DFT results

DFT (LDA) gives Pb2ZrSnO6 [R3m] (-0.8% biaxial strain in the (0001) plane) a hole conductivity effective mass (directional harmonic mean) of 0.804 m₀, a strain-induced change in total energy of 1.752 meV/atom and a half-trace of the in-plane stress tensor (compression negative) of -2.300 GPa.

revPBE gives GeSi11 [P-4m2] (+1.2% biaxial strain in the (001) plane) a hole conductivity effective mass (directional harmonic mean) of 0.199 m₀, a strain-induced change in total energy of 2.963 meV/atom and a half-trace of the in-plane stress tensor (compression negative) of 1.864 GPa.

DFT (PBE) predicts that monoclinic Zn6MgO7 [No. 12] (in the unit cell of CdZn6O7) (remark: doubtful) has a hole conductivity effective mass (directional harmonic mean) of 0.899 m₀.

DFT (LDA) predicts that trigonal Al2BP3 [No. 156] (in the unit cell of Ga2BP3) has a hole conductivity effective mass (directional harmonic mean) of 0.345 m₀.

TPSS gives trigonal Al3ScO6 [No. 164] a hole conductivity effective mass (directional harmonic mean) of 0.798 m₀.

GLLB-SC gives monoclinic Ga3PAs2 [No. 8] (uniaxially strained by -1.2% along [001]) a hole conductivity effective mass (directional harmonic mean) of 0.166 m₀.

DFT (r2SCAN) predicts that tetragonal Hf3CaSr2O9 [No. 123] (at 4.5 gigapascals) (remark: doubtful) has a hole conductivity effective mass (directional harmonic mean) of 1.242 m₀.

optB88-vdW gives trigonal W2Se3Te [No. 156] (-0.5% isotropic strain within the (0001) plane) a hole conductivity effective mass (directional harmonic mean) of 1.072 m₀, a strain-induced change in total energy of 0.727 meV/atom and a half-trace of the in-plane stress tensor (compression negative) of -1.011 GPa.